- β-Si3N4(0001) with no adsorbed species, band of the C-H stretch of CH2 bonded to C and N (the 2nd highest in wavenumber of 3 such; 3 modes per cell) at the reacting site after the step Hf(NEtMe)4 → Hf(NEtMe)3* + NEtMe*, lateral cell size 1.5 nm²: rev-vdW-DF2 (remark: the product may have lower forms) average length of the stretching bonds 1.105 Å
- amorphous SiO2 with 4.1 OH per nm², band of the Si-H stretch of SiH2 bonded to I and O (2 modes per cell) at the reacting site after the step O-H* + SiH2I2 → O-SiH2I* + HI, 1.5 nm² cell: r2SCAN+rVV10 (remark: one small patch, and a learned potential made the glass; the product may have lower forms) average length of the stretching bonds 1.473 Å, interatomic force constant along the bond axis, from the Cartesian Hessian 17.8 eV/Å²
- otherwise H-passivated (110) surface of Si, band of the antisymmetric Si-H stretch of SiH2 bonded to Cl and Ge (one mode per cell) at the reacting site after the step SiH2Cl2(g) → SiH2Cl* + Cl* (at two bonded surface atoms (bare Ge and bare Ge)), lateral cell size 1.3 nm²: rev-vdW-DF2 (remark: the product may have lower forms) average length of the stretching bonds 1.489 Å
- clean Si0.25Ge0.75(001)-2×1, band of the symmetric Si-H stretch of SiH2 bonded to two Si (one mode per cell) at the reacting site after the step Si2H6(g) → Si2H5* + H* (at the two atoms of one dimer (bare Si and bare Si)), lateral cell size 2.5 nm²: rev-vdW-DF2 (remark: the product may have lower forms) average length of the stretching bonds 1.501 Å